First-principles data

1. BeO (space group P63/m), (0001) surface, 6.9 Å film: PET-OMAD-S (machine-learned potential) surface energy 1.3 J/m²
2. MoSeTe (space group P63mc), neutral Mo vacancy, 24-atom cell, from the pure elements: HSE06 (remark: doubtful: it includes the strain energy of another functional's geometry) formation energy 4.5 eV
3. GaS (space group C2/m, monoclinic), neutral Ga-site vacancy (site 1 of 3), 36-atom simulation cell, S-rich chemical potentials: rVV10 formation energy 1.6 eV
4. AgTlSnF<sub>6</sub> (space group P312, trigonal), neutral Li interstitial, 27-atom host supercell: AM05 net spin moment of the cell 1 μB, largest spin moment on one atom 0.176 μB
5. ZrMnZn4 (space group F-43m): PBEsol+DMFT largest lasting moment of a d shell in the paramagnet 1.672 μB, largest instantaneous moment of a d shell 2.561 μB, mass enhancement of the quasiparticles 2.610
6. ilmenite-type ZnTiO3 (space group R-3), Ag substituting for Zn, 1 in 8: r2SCAN lattice constant a 5.093 Å, lattice constant c 13.99 Å, mean distance from the doped site to its 6 nearest neighbours 2.236 Å, change in volume per atom 1.710 %
7. FeBiO<sub>4</sub> (space group Cmmm, orthorhombic), neutral O-site vacancy (4-fold site), 24-atom host supercell: OFR2 density of states within about 0.4 eV of the Fermi level 0.255 states/eV per atom, spin polarisation near the Fermi level 0.85 %, largest spin moment on one atom 3.921 μB
8. HgZn<sub>3</sub>Se<sub>3</sub>Te (space group P3m1, trigonal): HISS calculated widest gap near the Fermi level 0.516 eV, calculated gap between filled and empty levels 0.516 eV
9. Y3AuZn2 (space group P-3m1): mBEEF density of states within about 0.2 eV of the Fermi level 0.648 states/eV per atom
10. Ca5SbP2 (space group I4/mcm), neutral Ca interstitial, 32-atom cell, from the pure elements: r2SCAN formation energy 2.3 eV
11. Np<sub>2</sub>AsP (space group P4/mmm, tetragonal): LDA+SOC density of states within about 0.4 eV of the Fermi level 2.418 states/eV per atom, largest spin moment on one atom 3.142 μB, largest orbital moment on one atom, in size 2.475 μB
12. K5LiAs2 (space group R-3m): MACE-MPA-0 (machine-learned potential) shear modulus (Hill average) 7.22 GPa, Young's modulus (Hill average) 18.68 GPa, elastic constant C11 30.65 GPa, elastic constant C12 13.36 GPa, elastic constant C13 3.88 GPa, elastic constant C33 32.79 GPa
13. Ta<sub>5</sub>TiFe<sub>2</sub> (space group P-4m2, tetragonal): r2SCAN (remark: doubtful: the cells may differ in a second way, such as a distortion that only some of them made, so their differences needn't come from the stated change) energy of mixing from Ta3Fe and Ti3Fe in the Pm-3n structure -5.178 meV/atom
14. CaNi4Si2 (space group I4/mcm), (101) surface, 12.7 Å film: r2SCAN surface energy 1.7 J/m²
15. RaAg<sub>2</sub>SnS<sub>4</sub> (space group I222, orthorhombic), (0 1 0) face, 7.2 Å thick film: PBEsol surface energy 0.3 J/m²
16. V<sub>6</sub>WO<sub>12</sub> (space group R-3, rhombohedral), (10-11) face, 11.2 Å thick film: r²SCAN+rVV10 work function 4.3 eV
17. TlO<sub>3</sub>Cl (space group R3m, rhombohedral), (11-20) face, 6.0 Å thick film: HSE06 ionization potential 7.3 eV
18. Sr<sub>4</sub>SbP<sub>2</sub> (space group I-42d, tetragonal), As at the Sb position, substituted fraction x = 1/4: PBEsol density of states within about 0.4 eV of the Fermi level 0.765 states/eV per atom
19. CaCu4Si3 (space group P4/mmm), neutral Si vacancy (5-fold site), 32-atom cell: r2SCAN density of states within about 0.4 eV of the Fermi level 0.334 states/eV per atom
20. LaRuFeP2 (space group I-4m2), (100) surface, 9.8 Å film: PBEsol surface energy 1.9 J/m²
21. gamma-Y<sub>2</sub>Si<sub>2</sub>O<sub>7</sub>, Sb at the Si position, substituted fraction x = 1/8: TM (remark: doubtful: it includes the strain energy of another functional's geometry) substitution energy 6.1 eV
22. BiSb (space group R3m, rhombohedral): r2SCAN density 8.003 g/cm³, mean distance to the nearest neighbour 3.001 Å, mean distance from Bi to its 6 nearest neighbours 3.276 Å, mean distance from Sb to its 6 nearest neighbours 3.276 Å [lab value: BiSb (R-3m): density 8.392 g/cm³ (284.15 K, specific gravity of Bi-Sb alloy)]
23. RbAg<sub>3</sub>Se<sub>2</sub> (space group P-3m1, trigonal), neutral Se self-interstitial, 36-atom host supercell: RS-DDH (remark: doubtful: the run may have ended in a false, metastable or unconverged electronic or spin state) calculated widest gap near the Fermi level 1.790 eV, calculated gap between filled and empty levels 0.000 eV, net spin moment of the cell 0.500 μB, largest spin moment on one atom 0.165 μB
24. La2Pd4Sb3As (space group P-4m2), neutral Pd-on-Sb antisite (5-fold site), 30-atom cell, from the pure elements: r2SCAN formation energy 2.3 eV